Computed values

Rh in Fm-3m, random substitution of rhodium by niobium, 5.8 per 100 lattice sites by GGA-PBEsol -> typical nearest-neighbor distance d(Nb–Nb) 3.46 Å, typical separation of Nb from its nearest Rh neighbour 2.64 Å, typical nearest-neighbor distance d(Rh–Rh) 2.65 Å
Cu in Fm-3m, random substitution of copper by niobium, 5.8 per 100 lattice sites by GGA-PBEsol -> typical nearest-neighbor distance d(Nb–Nb) 3.24 Å, typical separation of Nb from its nearest Cu neighbour 2.58 Å, typical nearest-neighbor distance d(Cu–Cu) 2.49 Å